Computed values

DFT-LDA predicts that cubic MgZnAl$_{4}$O$_{8}$ (space group F-43m) has a calculated energy gap of 4.45 eV.
GFN1-xTB (tight binding) predicts that InGaN2 (space group Pmc21) (+1.5% uniaxial strain along [010]) has a volume per atom of 15.0 A^3/atom.
DFT (PBEsol) predicts that cubic Mo$_{3}$Ni (space group Pm-3m) has a bulk modulus K of 263 GPa.
DFT (PBEsol) gives cubic Cu$_{3}$In (space group Pm-3m) a mean density of states in a window of roughly ±0.2 eV centred on E$_{F}$ of 0.292 states/eV per atom and a mean Fermi speed of 11.27 10⁵ m/s.
DFT (PBE) predicts that orthorhombic Hf$_{2}$MoMnAl$_{2}$ (space group Amm2) has a largest Mo–ligand distance in the first coordination shell of 3.055 Å.
DFT (PBEsol) predicts that monoclinic K$_{4}$AgAuSbAs (space group Cm) (biaxial ε$_{∥}$ = -0.75%, (001) plane) has an average electron effective mass of 0.32 mₑ.
HSE06@PBE gives a 2D sheet of GeO (germanium(II) oxide) a calculated energy gap of 3.67 eV.
r2SCAN meta-GGA gives cubic Ag$_{2}$AuSn (space group Fm-3m) a mean density of states in a window of roughly ±0.2 eV centred on E$_{F}$ of 0.279 states/eV per atom and a mean Fermi speed of 11.66 10⁵ m/s.
HSE06@PBE gives rhombohedral Cd$_{2}$SeTe (space group R3m) a calculated energy gap of 0.86 eV.
DFT (PBE) gives rhombohedral Al$_{2}$AsSb (space group R3m) (biaxial ε$_{∥}$ = +1.5%, (0001) plane) a volume per atom of 27.4 A^3/atom.
DFT (PBEsol) predicts that Mo (molybdenum) has a Fermi-level density of states of 0.591 states/eV per atom, a mean Fermi speed of 8.194 10⁵ m/s, a modulus of rigidity (Hill average) of 128.8 GPa, an E$_{VRH}$ of 335.2 GPa, a stiffness matrix element C11 of 497.8 GPa and a stiffness matrix element C12 of 171.6 GPa. Experiment gives it a shear modulus of 122 GPa (298 K), a Young's modulus of 324 GPa (bcc), a C11 of 450 GPa (bcc) and a C12 of 172 GPa (bcc, single crystal, 300 K, adiabatic).
PET-MAD-S 1.6 (machine-learned potential) gives orthorhombic AlCu (space group Pmmn) a min. optical phonon freq. at Γ (imag. as negative) of 116.7 1/cm.